Relaxed structures from a DFT study of MgCp2 adsorbed on Si(100)-(2×1), with one Cl on each dimer atom

They can include metastable forms and reference structures, such as a clean host or a free molecule. Learned potentials proposed many of the starting structures, and made any amorphous part.

A slab (C10Cl8H26MgSi56), relaxed in r2SCAN+rVV10 with the first 32 atoms held:
101
Lattice="10.8715 0 0 0 10.8715 0 0 0 32" pbc="T T F"
H 0.805 0.805 5.004
H 6.24 0.804 5
H 1.913 1.913 5.004
H 7.35 1.914 5
H 3.523 3.523 5.004
H 8.958 3.522 5
H 4.63 4.63 5.004
H 10.068 4.632 5
H 0.804 6.24 5
H 6.241 6.241 5.004
H 7.348 7.348 5.004
H 1.914 7.35 5
H 3.522 8.958 5
H 8.959 8.959 5.004
H 4.632 10.068 5
H 10.066 10.066 5.004
Si 0 0 5.927
Si 5.436 0 5.927
Si 2.718 2.718 5.927
Si 8.154 2.718 5.927
Si 0 5.436 5.927
Si 5.436 5.436 5.927
Si 2.718 8.154 5.927
Si 8.154 8.154 5.927
Si 4.077 1.359 7.286
Si 9.513 1.359 7.286
Si 1.359 4.077 7.286
Si 6.795 4.077 7.286
Si 4.077 6.795 7.286
Si 9.513 6.795 7.286
Si 1.359 9.513 7.286
Si 6.795 9.513 7.286
Si 8.133 0.021 8.643
Si 5.458 2.696 8.643
Si 10.851 2.739 8.642
Si 8.176 5.414 8.643
Si 2.697 5.457 8.643
Si 0.023 8.132 8.643
Si 5.415 8.175 8.643
Si 2.741 10.849 8.643
Si 1.359 1.358 9.921
Si 4.077 4.076 9.922
Si 6.795 6.794 9.923
Si 9.514 9.512 9.923
Si 6.795 1.357 10.077
Si 9.514 4.076 10.077
Si 1.36 6.794 10.077
Si 4.078 9.511 10.077
Si 0.001 -0.001 11.244
Si 2.718 2.716 11.243
Si 5.436 5.434 11.244
Si 8.155 8.153 11.245
Si 8.156 2.715 11.473
Si 0.002 5.433 11.473
Si 2.72 8.152 11.475
Si 5.437 10.869 11.474
Si 9.58 1.291 12.727
Si 4.011 1.421 12.722
Si 1.426 4.008 12.726
Si 6.73 4.138 12.722
Si 4.143 6.725 12.728
Si 9.45 6.859 12.723
Si 6.862 9.445 12.727
Si 1.296 9.577 12.723
Si 2.216 0.501 13.94
Si 0.505 2.212 13.941
Si 4.935 3.213 13.937
Si 3.223 4.927 13.941
Si 7.654 5.934 13.933
Si 5.942 7.646 13.938
Si 10.372 8.655 13.937
Si 8.659 10.366 13.942
Cl 2.714 0.003 15.873
Cl 0.01 2.708 15.876
Cl 5.436 2.7 15.865
Cl 2.728 5.418 15.878
Cl 8.162 5.426 15.865
Cl 5.447 8.138 15.879
Cl 0.006 8.156 15.868
Cl 8.167 10.858 15.878
H 5.431 5.324 17.299
H 8.234 8.154 17.32
C 5.477 5.279 18.375
C 8.168 8.197 18.396
H 7.142 3.84 18.745
H 6.498 9.638 18.733
H 3.838 6.658 18.997
H 9.793 6.813 19.049
C 6.381 4.499 19.14
C 7.251 8.978 19.143
C 4.638 5.986 19.273
C 8.989 7.488 19.309
Mg 6.81 6.739 19.588
C 6.101 4.724 20.512
C 7.505 8.753 20.52
C 5.024 5.643 20.595
C 8.579 7.833 20.623
H 6.61 4.266 21.347
H 6.981 9.212 21.346
H 4.569 6.007 21.504
H 9.017 7.467 21.541
